wurtzite aluminum nitride [P63mc], complex formed by the N self-interstitial and the H interstitial, charge -1, spin 1/2, about Cs symmetry, nucleus: Al with 4 N at 1.76 to 1.92 Å, 1.76 Å from the atom with the most spin by PBEsol on HSE06 geometries (remark: this charge is never the stable one; the isotropic part lacks core polarization) -> isotropic ²⁷Al HFCC -21.5 MHz, ²⁷Al dipolar hyperfine coupling b (A∥ = a_iso + 2b) 2.68 MHz